DFT results

According to r²SCAN, Al$_3$Nb [I4/mmm] (D0₂₂ structure, uniaxial compression along [001], other stresses relaxed) has a shortest Nb-Al distance (among the unstrained crystal's neighbours, at the highest stress) of 2.72 Å, a longest Nb-Al distance (among the unstrained crystal's neighbours, at the highest stress) of 2.83 Å, a shortest Al-Al distance (among the unstrained crystal's neighbours, at the highest stress) of 2.72 Å and a longest Al-Al distance (among the unstrained crystal's neighbours, at the highest stress) of 2.83 Å.